LDA predicts that the AgBiOTe(100) surface (#129) (8.1 Å film) has an electron affinity (EA) of 4.0 eV.
LDA gives the (100) surface of alpha-CsHF2 (I4/mcm) (6.1 Å film) an electron affinity (EA) of 0.9 eV.